Calculated properties

According to rev-vdW-DF2, an adlayer of CN on Rh(100) (1.16 nm² cell) has a work function of the adsorbate-covered surface at 6.9 per nm² of 6.51 eV, a Bader net charge per adsorbed species (mean) at 6.9/nm² of -0.57 e, a work function of the adsorbate-covered surface at 8.6 per nm² of 7.61 eV, a Bader net charge per adsorbed species (mean) at 8.6/nm² of -0.45 e, a work function of the adsorbate-covered surface at 10.3 per nm² of 8.02 eV and a Bader net charge per adsorbed species (mean) at 10.3/nm² of -0.43 e.